Calculated properties

NiGe, (010) surface slab, thickness t ≈ 10 Å by LDA => vacuum work function 4.87 eV
NiRuGe2 (space group #11), (001) facet, 6.3 Å thick film by PBE => vacuum work function 4.62 eV
ZnLi2Ge (space group #216), (110) facet, 4.3 Å thick film by PBEsol => vacuum work function 3.19 eV
SrSi2 (space group P4332), (001) surface, 4.9 Å film by r²SCAN+D4 => vacuum work function 3.32 eV
ZnAl3 (space group #221), (111) facet, 9.3 Å thick film by LDA => vacuum work function 4.09 eV
ThCr2Si2-type Pd2BaAs2, (100) facet, 4.5 Å thick film by PBE => vacuum work function 3.08 eV
Zr3C2N (space group #182), (10-10) facet, 9.7 Å thick film by PBEsol => vacuum work function 3.31 eV
W2S3Se (space group Cm), sheet, 5 layers by PBE+D3(BJ) (remark: doubtful) => vacuum work function 5.48 eV
PbGeCSi (space group R3m), (11-20) surface, 7.6 Å film by PBE (remark: doubtful) => vacuum work function 4.22 eV
Al2Ru (space group #139), (100) facet, 6.2 Å thick film by r2SCAN => vacuum work function 4.20 eV
Pt, (001) facet, 6.0 Å thick film by PBE+rVV10L => vacuum work function 5.75 eV [expt.: Pt (Fm-3m): work function 5.36 eV (average value)]
MoHfN2 (space group #187), (11-20) facet, 6.0 Å thick film by r2SCAN => vacuum work function 3.98 eV
NiPtGe2 (space group #31), (100) facet, 7.2 Å thick film by PBEsol => vacuum work function 4.76 eV
W2TaCN2 (space group #38), (010) facet, 17.6 Å thick film by PBE => vacuum work function 4.60 eV
Zr4HfN5 (space group #87), (001) facet, 9.1 Å thick film by vdW-DF-C09 => vacuum work function 2.06 eV
NiAs-type TiS, (10-10) facet, 8.3 Å thick film by PBE => vacuum work function 3.65 eV
YF, nanosheet by PBE => vacuum work function 3.02 eV
NaSn2 (space group Fmmm), (100) surface, 7.0 Å film by PBE => vacuum work function 3.45 eV
Cu2Al3 (space group P-3m1), (0001) surface, 10.1 Å film by revPBE => vacuum work function 4.19 eV
TaNb3S8, sheet by PBEsol => vacuum work function 6.10 eV
Bi2Sb2SeSTe4, neutral Te monovacancy (VTe) (site 2 of 4) in a sheet, calculated in a cell of 20 atoms by PBE (remark: doubtful) => vacuum work function 4.95 eV
WV (space group #65), (100) facet, 6.2 Å thick film by PBE => vacuum work function 4.01 eV
Ni2GeSi (space group P21/m), (001) surface, 5.7 Å film by PBEsol => vacuum work function 4.38 eV
Ge2PbC3, sheet, under +1.2% of biaxial strain in its plane by MS2 (remark: doubtful) => vacuum work function 4.23 eV
ScCd3, (0001) film, about 10 Å thick by LDA => vacuum work function 4.23 eV
WGeSi (space group #65), (010) facet, 12.1 Å thick film by r2SCAN => vacuum work function 4.39 eV
ThCr2Si2-type Ni2LaAs2, (101) facet, 11.4 Å thick film by r2SCAN => vacuum work function 4.58 eV
W3Ge2Si4 (space group C2/m), (010) surface, 4.6 Å film by LDA => vacuum work function 4.92 eV
Cr2CO (space group #187), (11-20) facet, 8.2 Å thick film by PBE (remark: doubtful) => vacuum work function 4.36 eV
In6TeSe3S2, Bi substituting for S (BiS) in a sheet, 1/6 substitution by PBE+D4 (remark: doubtful) => vacuum work function 5.56 eV
ReNbSi (space group #189), (10-10) facet, 5.9 Å thick film by r2SCAN => vacuum work function 4.48 eV
fcc Ti, (001) facet, 14.2 Å thick film by PBE => vacuum work function 3.78 eV [expt.: Ti (hcp, P63/mmc): work function 4.33 eV]